Calculated properties

Compound	Symmetry	Method	Result
Ag2 I8 Np1	C2/m, #12	r²SCAN+rVV10	average QTAIM atomic volume of Ag 22.1 Å³; average QTAIM atomic volume of Np 21.0 Å³; average QTAIM atomic volume of I 46.7 Å³
C22H14Br2F4N6O2Zn	C2	r²SCAN+rVV10	average QTAIM atomic volume of F 15.6 Å³
Au2 Zn1 Zr1	Pmmn, #59	r2SCAN	average QTAIM atomic volume of Zr 13.2 Å³; average QTAIM atomic volume of Au 22.3 Å³; average QTAIM atomic volume of Zn 13.3 Å³
Cr1 Ge2 Rh4	R3̄m, #166	r2SCAN	average QTAIM atomic volume of Cr 9.1 Å³; average QTAIM atomic volume of Rh 16.8 Å³; average QTAIM atomic volume of Ge 12.7 Å³
ErCo2B2	I4/mmm	r2SCAN	average QTAIM atomic volume of Er 13.9 Å³; average QTAIM atomic volume of Co 11.0 Å³; average QTAIM atomic volume of B 10.5 Å³
Na2Cd(PO4)F	Pnma	r2SCAN	average QTAIM atomic volume of Na 8.2 Å³; average QTAIM atomic volume of Cd 14.9 Å³; average QTAIM atomic volume of P 2.9 Å³; average QTAIM atomic volume of O 16.4 Å³; average QTAIM atomic volume of F 12.6 Å³
Mg1 O6 Pt1 Y2	P2₁/c, #14	r2SCAN	average QTAIM atomic volume of Y 12.1 Å³; average QTAIM atomic volume of Mg 4.4 Å³; average QTAIM atomic volume of Pt 12.1 Å³; average QTAIM atomic volume of O 12.4 Å³
Zr2CP	R-3m	r2SCAN	average QTAIM atomic volume of Zr 12.5 Å³; average QTAIM atomic volume of C 15.7 Å³; average QTAIM atomic volume of P 22.1 Å³
Br5 Cs1 Li1 Y1	C2/c, #15	r²SCAN+rVV10	average QTAIM atomic volume of Cs 39.4 Å³; average QTAIM atomic volume of Li 4.1 Å³; average QTAIM atomic volume of Y 14.7 Å³; average QTAIM atomic volume of Br 43.7 Å³
double perovskite Cs₂NaYBr₆	-	r²SCAN+rVV10	average QTAIM atomic volume of Cs 40.8 Å³; average QTAIM atomic volume of Na 8.8 Å³; average QTAIM atomic volume of Y 14.3 Å³; average QTAIM atomic volume of Br 41.2 Å³
Ba1 F7 Mg1 W1	P2₁/c, #14	r²SCAN+U	average QTAIM atomic volume of Ba 23.9 Å³; average QTAIM atomic volume of Mg 4.5 Å³; average QTAIM atomic volume of W 13.6 Å³; average QTAIM atomic volume of F 13.8 Å³
Cr1 Mn2 V1	P4/mmm, #123	r2SCAN	average QTAIM atomic volume of V 12.1 Å³; average QTAIM atomic volume of Cr 13.6 Å³; average QTAIM atomic volume of Mn 14.8 Å³